Calculated properties

Q: What does B3LYP-D4/C-PCM give for the intermediate in the aqueous cleavage of the Ga-N bond of Ga(OH)2(H2O)-NHGa(OH)2(H2O) (a cluster model of GaN) by acetic acid (3 further explicit waters, etchant at 1 mol/L, a path on which the metal first binds the new group; at this point: with the bond whole and a new group other than water on the metal)?
A: The Ga-N bond distance (bond to the leaving group) is 1.961 Å.

Q: What does B3LYP-D4/C-PCM give for the second transition state in the aqueous cleavage of the Ga-N bond of Ga(OH)2(H2O)-NHGa(OH)2(H2O) (a cluster model of GaN) by NH2OH (by its O) (3 further explicit waters, etchant at 1 mol/L, a path on which the metal first binds the new group; at this point: Ga-N breaks)?
A: The Ga-N bond distance (bond to the leaving group) is 2.668 Å and the abs(ν_imag) is 121 cm⁻¹.

Q: What does B3LYP-D4/C-PCM give for the first transition state of Ga-N bond breaking in the wet etching of GaN by aqueous H2PO4⁻ (cluster model Ga(OH)2(H2O)-NHGa(OH)2(H2O)) (3 further explicit waters, etchant at 1 mol/L, a path on which the metal first binds the new group; at this point: Ga-O forms)?
A: The Ga-N bond distance (bond to the leaving group) is 1.955 Å, the abs(ν_imag) is 58 cm⁻¹, the gallium–oxygen separation along the forming bond is 2.719 Å and the angle of the bond being formed to the leaving-group bond is 75 degrees.

Q: What does B3LYP-D4/C-PCM give for the transition state in the aqueous cleavage of the Ga-N bond of Ga(OH)2(H2O)-NHGa(OH)2(H2O) (a cluster model of GaN) by acid hydrolysis with H3O⁺ (3 further explicit waters, etchant at 1 mol/L, hydrolysis; at this point: Ga-N breaks)?
A: The Ga-N bond distance (bond to the leaving group) is 3.108 Å and the abs(ν_imag) is 87 cm⁻¹.

Q: What does B3LYP-D4/C-PCM give for the first transition state for Ga–N bond cleavage in Ga(OH)2(H2O)-NHGa(OH)2(H2O) (GaN cluster model) by HF in water (3 further explicit waters, etchant at 1 mol/L, a path on which the metal first binds the new group; at this point: Ga-F forms and H transfer)?
A: The Ga-N bond distance (bond to the leaving group) is 1.956 Å, the abs(ν_imag) is 63 cm⁻¹, the gallium–fluorine separation along the forming bond is 2.800 Å and the angle of the bond being formed to the leaving-group bond is 74 degrees.

Q: What does PBE0-D3(BJ) give for gaseous Ga(NMe2)(OiPr)2?
A: The R(Ga-N), central atom-ligand is 1.799 Å, the R(Ga-O), central atom-ligand is 1.772 Å, the IAO atomic charge at the Ga centre is 1.10 e and the net Bader charge on the Ga center is 1.79 e.

Task: estimate the B3LYP-D4/C-PCM result for the second intermediate in the aqueous cleavage of the Ga-N bond of Ga(OH)2(H2O)-NHGa(OH)2(H2O) (a cluster model of GaN) by oxalic acid (3 further explicit waters, etchant at 1 mol/L, a path on which the metal first binds the new group; at this point: with the bond whole and a new group other than water on the metal).
Answer: Ga-N bond distance (bond to the leaving group) 1.955 Å